Calculated properties

r²SCAN+rVV10 run on bare β-Si3N4(0001), F atom (in F3Si; bonded to Si; one of 2 alike) of reacted SiF4 (split into F3Si (on N and Si) and F (on Si)), coverage 0.67 per nm² (remark: the surface is metastable, as it has a lower form; other products may be lower) finished: bond length F-Si = 1.55 Å, height above the adsorbate-free surface's top heavy atom = 1.6 Å